Computed values

| compound | system | functional | remark | In 3d5/2 core-level shift with respect to the substrate line [eV] | ΔBE_initial(In 3d5/2) vs. substrate peak [eV] | In 3d5/2 final-state shift vs. the substrate line [eV] |
|---|---|---|---|---|---|---|
| pristine am-InGaZnO4 surface | surface In atom (bonded to 3 O, and to C of the adsorbate; 0.5 Å below the adsorbate-free surface's top heavy atom) beside reacted ZnMe2 (split into CH3Zn (on O) and CH3 (on In)), coverage 0.86 × 10¹⁴ cm⁻² | r2SCAN ΔSCF on r2SCAN+rVV10 geometries | its lab check passed, but had no case like this; one small patch, and a learned potential made the glass; other products may be lower | -0.14 | -0.29 | 0.15 |